Computed values

According to PBEsol on HSE06 geometries, Zn on Sn's site next to interstitial H in rutile SnO2 [P42/mnm] (charge 0, spin 1/2, about C1 symmetry, nucleus: Sn with 6 O at 2.05 to 2.08 Å, 4.85 Å from the atom with the most spin) (remark: the isotropic part lacks core polarization) has an isotropic ¹¹⁹Sn hyperfine coupling constant A_iso of 25.3 MHz and an anisotropic part (A∥ − a)/2 of the ¹¹⁹Sn hyperfine interaction of -0.76 MHz.